Computed values

GGA-PBEsol gives a (100) surface slab of EuTiO3Cl (about 9 Å thick) an E_vac − E_F of 5.50 eV.
HSE predicts that the (110) V5Cr4Zn surface (P4/mmm, No. 123) (4.1 Å film) has a calculated bandgap energy of 0.00 eV.
GGA-PBEsol gives the (110) Ca5Zn4Ga surface (P4/mmm, No. 123) (10.2 Å film) a calculated bandgap energy of 0.00 eV.
HSE gives Sn4Ge4Se5Te3 (Pm, No. 6) a calculated smallest valence-to-conduction band gap at the same k-point of 1.027 eV.